Simulation summary

a-HfO2 surface at a coverage of 6.7 OH/nm², band of the O-H stretch of OH bonded to two Hf (the lower in wavenumber of 2 such; one mode per cell) at the reacting site after the step O-HfCl3* + H2O → O-HfCl2(OH)* + HCl (earlier: HfCl4 binds at O-H and loses Cl as HCl), 1.2 nm² cell by r²SCAN+rVV10 (remark: not checked against measurements; one small patch, and a learned potential made the glass; the product may have lower forms) -> IR intensity per cell from the dynamic dipole normal to the surface 13 km/mol
SiH3(NMe2) adsorbed on hydroxylated monoclinic ZrO2(-111), with 2.3 terminal OH, 2.3 bridging OH and 2.3 H2O per nm², coverage 0.75 per nm², intact by r²SCAN+rVV10 -> Q_Bader(adsorbate), net 0.26 e, change in vacuum level on adsorption -0.16 eV